Simulation summary

[r²SCAN] LaSr3Si8 [P-4m2]: free-carrier plasma frequency = 3.20 eV, root-mean-square Fermi velocity = 5.64 ×10⁵ m/s, product of electrical resistivity ρ and carrier mean free path λ = 30.0 ×10⁻¹⁶ Ω m², lowest plasma frequency ω_p = 2.06 eV, highest plasma frequency ω_p in any direction = 3.64 eV, ρλ along the most favorable axis = 24.2 ×10⁻¹⁶ Ω m²
[r²SCAN] VRh3In2 [P4/mmm]: free-carrier plasma frequency = 2.80 eV, root-mean-square Fermi velocity = 3.00 ×10⁵ m/s, product of electrical resistivity ρ and carrier mean free path λ = 21.0 ×10⁻¹⁶ Ω m², lowest plasma frequency ω_p = 2.21 eV, highest plasma frequency ω_p in any direction = 3.70 eV, ρλ along the most favorable axis = 14.0 ×10⁻¹⁶ Ω m²
[r²SCAN] Y5W2C7 [Cmmm]: free-carrier plasma frequency = 2.48 eV, root-mean-square Fermi velocity = 4.62 ×10⁵ m/s, product of electrical resistivity ρ and carrier mean free path λ = 40.6 ×10⁻¹⁶ Ω m², lowest plasma frequency ω_p = 1.42 eV, highest plasma frequency ω_p in any direction = 3.08 eV, ρλ along the most favorable axis = 29.1 ×10⁻¹⁶ Ω m²
[r²SCAN] Ga2AuLi3 [I4_1/amd]: free-carrier plasma frequency = 6.39 eV, root-mean-square Fermi velocity = 9.69 ×10⁵ m/s, product of electrical resistivity ρ and carrier mean free path λ = 12.1 ×10⁻¹⁶ Ω m², lowest plasma frequency ω_p = 5.54 eV, highest plasma frequency ω_p in any direction = 6.78 eV, ρλ along the most favorable axis = 10.7 ×10⁻¹⁶ Ω m²
[r²SCAN] Zr3As2 [Pnma]: free-carrier plasma frequency = 2.06 eV, root-mean-square Fermi velocity = 2.48 ×10⁵ m/s, product of electrical resistivity ρ and carrier mean free path λ = 32.3 ×10⁻¹⁶ Ω m², lowest plasma frequency ω_p = 1.68 eV, highest plasma frequency ω_p in any direction = 2.43 eV, ρλ along the most favorable axis = 26.9 ×10⁻¹⁶ Ω m²
[r²SCAN] IrMo3V4 [P4/mmm]: free-carrier plasma frequency = 5.14 eV, root-mean-square Fermi velocity = 5.12 ×10⁵ m/s, product of electrical resistivity ρ and carrier mean free path λ = 10.4 ×10⁻¹⁶ Ω m², lowest plasma frequency ω_p = 5.06 eV, highest plasma frequency ω_p in any direction = 5.30 eV, ρλ along the most favorable axis = 9.62 ×10⁻¹⁶ Ω m²
[r²SCAN] Ga6Mg22Sr [Fm-3m]: free-carrier plasma frequency = 3.54 eV, root-mean-square Fermi velocity = 5.54 ×10⁵ m/s, product of electrical resistivity ρ and carrier mean free path λ = 24.8 ×10⁻¹⁶ Ω m²
[r²SCAN] Al8Au4BaSi [I4/mmm]: free-carrier plasma frequency = 3.96 eV, root-mean-square Fermi velocity = 7.15 ×10⁵ m/s, product of electrical resistivity ρ and carrier mean free path λ = 24.3 ×10⁻¹⁶ Ω m², lowest plasma frequency ω_p = 2.32 eV, highest plasma frequency ω_p in any direction = 4.56 eV, ρλ along the most favorable axis = 18.4 ×10⁻¹⁶ Ω m²